Calculated properties

Q: What does DD-PBE0 on HSE06 geometries give for the Rh_Hf defect in monoclinic HfO₂ (space group P2₁/c) (charge -2, spin 1/2, about C1 symmetry, nucleus: Hf with 7 O at 1.98 to 2.25 Å, 3.25 Å from the atom with the most spin) (remark: hardly checked against measurements for such a metal; the isotropic part lacks core polarization)?
A: The isotropic hyperfine coupling constant of ¹⁷⁷Hf is -3.26 MHz and the ¹⁷⁷Hf dipolar HFC A_dip (A∥ = A_iso + 2A_dip) is -0.18 MHz.